First-principles data

Compound, System, Method, Remark, "Cl 2p3/2 BE (vs. E_vac of the adsorbate-free surface, one-point calibration to experiment) [eV]"
pristine monoclinic HfO2(001), "Cl atom (bonded to Hf) of intact adsorbed HfCl4, surface concentration Γ = 0.95 nm⁻²", r2SCAN ΔSCF on r2SCAN+rVV10 geometries, "its lab check passed, but had no case like this; the surface is metastable, as it has a lower form; partly dissociated, with a bond stretched by over 18%; a bond of the surface opens", 203.75